B solute at the bcc Mo Σ7 (321)[-111] STGB, interstitial, 1.08 solute atoms/nm²
functional: LAK + Landauer transport
remark: the same calculation in r2SCAN missed its lab check on pure metals' clean boundaries; may not be converged
RA_doped − RA_clean: -0.010 fΩ m²
RA product: 0.792 fΩ m²
mean electron reflectivity: 47.6 %
Landauer–Büttiker conductance per unit area: 0.6007 ×10¹⁵ S/m²

N at the Σ9 (221)[1-10] symmetric tilt grain boundary in fcc Cu, interstitial, 2.61 solute atoms per nm²
functional: r2SCAN + Landauer transport
remark: this method missed its lab check on pure metals' clean boundaries
RA_doped − RA_clean: 0.371 fΩ m²
RA product: 0.619 fΩ m²
mean electron reflectivity: 41.4 %
Landauer–Büttiker conductance per unit area: 0.6686 ×10¹⁵ S/m²

RuAl (CsCl structure) Σ3 (111)[1-10] STGB containing P substituted for Al, solute coverage 1.62 atoms/nm²
functional: LAK + Landauer transport
remark: the same calculation in r2SCAN missed its lab check on pure metals' clean boundaries; may not be converged
RA_doped − RA_clean: -0.16 fΩ m²
RA product: 1.37 fΩ m²
mean electron reflectivity: 65.5 %
Landauer–Büttiker conductance per unit area: 0.4776 ×10¹⁵ S/m²

Mn segregated to the Σ7 (21-30)[0001] symmetric tilt GB in hexagonal close-packed Ru, replacing Ru, 1.64 solute atoms per nm²
functional: PBEsol + Landauer transport
remark: the same calculation in r2SCAN missed its lab check on pure metals' clean boundaries; what a magnetic solute adds depends strongly on the functional; may not be converged
RA_doped − RA_clean: 0.108 fΩ m²
RA product: 0.687 fΩ m²
mean electron reflectivity: 50.1 %
Landauer–Büttiker conductance per unit area: 0.7286 ×10¹⁵ S/m²